{"compound": "adsorbate-free Ru(0001)", "system": "surface Ru atom (bonded to 9 Ru, and to C of the adsorbate; level with the adsorbate-free surface's top heavy atom; one of 2 alike) beside intact adsorbed CoCp2, coverage = 0.99/nm2", "method": "r2SCAN on r2SCAN+rVV10 geometries", "remark": "may be in another magnetic state", "net Bader charge of the ruthenium atom in the ground state [e]": 0.04, "Bader charge of Ru with the core hole (hole charge included) [e]": -0.23}